First-principles data

Crystal  Symmetry  System  Functional  Remark  Result
ZrSSe  -  ultrathin sheet, bilayer, 180° twist, Se on top of S  PBE+D3(BJ)  -  lattice constant a 3.691 Å; avg. NN distance r_NN 2.598 Å; thickness d from the bottommost to the topmost atom 9.508 Å; spacing d between monolayer centers in the bilayer 6.459 Å
BaSrZr2O6  P4/mmm  -  LAK  doubtful: it includes the strain energy of another functional's geometry  enthalpy of formation -3.63 eV/atom
SnGeSi₆  P3m1, #156  (2,2) superlattice  DFT-PBE  -  volumetric mass density 3.317 g/cm3; avg. NN distance r_NN 2.411 Å; lattice constant a 3.975 Å; c 26.33 Å; average distance from Ge to its 4 nearest neighbors 2.435 Å; average distance from Sn to its 4 nearest neighbors 2.549 Å
Sc₂YLaO₆  P6̄m2, #187  (2,2) superlattice  DFT-PBE  -  atomic volume 14.5 Å³/atom